Simulation summary

| compound | symmetry | method | valence band DOS mass [m_0] | NV (300 K) [cm^-3] | energy separation between the two highest valence bands [eV] |
|---|---|---|---|---|---|
| C4H12N2O13Si6 | C2/c | r²SCAN+rVV10 | 11 | 9.5e+20 | 0.00 |
| RbH2ICl8 | P-1 | r²SCAN+rVV10 | 12 | 9.9e+20 | 0.23 |
| CuSbS2 | Pnma | r²SCAN+rVV10 | 1.8 | 6.3e+19 | 0.00 |
| CH5NTeZn | Pbca | r²SCAN+rVV10 | 3.3 | 1.5e+20 | 0.00 |
| ZrSnS4 | Pmn2_1 | r²SCAN+rVV10 | 2.9 | 1.2e+20 | 0.10 |
| TaTe2Cl2 | C2/m | r²SCAN+rVV10 | 3.1 | 1.4e+20 | 0.74 |
| Sb2S6O21 | P-1 | r²SCAN+rVV10 | 3.9 | 1.9e+20 | 0.01 |
| In2(BF4)F | Cm | r²SCAN+rVV10 | 4.2 | 2.1e+20 | 2.72 |